Calculated properties

Task: estimate the r2SCAN result for Mg2Ta2Mo3Si2N10 in C2/m.
Answer: formation energy -1.04 eV atom⁻¹

Task: estimate the HSE06 result for orthorhombic CsY2CuSe4 in Cmcm, orthorhombic.
Answer: formation energy -1.71 eV atom⁻¹

Task: estimate the r2SCAN result for rhombohedral Sc9Hf4Al7C16(0001) in R3m, rhombohedral (remark: on the ScAl3 side of (0001), C next to Sc, H to C and Sc).
Answer: energy barrier for dissociating gaseous CH4 on the surface (r²SCAN) 0.96 eV, r2SCAN activation energy for dissociation of adsorbed CH4 1.20 eV and ETS for CH4 dissociation in r2SCAN 0.96 eV

Q: What does r2SCAN give for hexagonal Pr3Nd2Ge3(0001) in P63/mcm, hexagonal?
A: The work function Φ is 2.35 eV.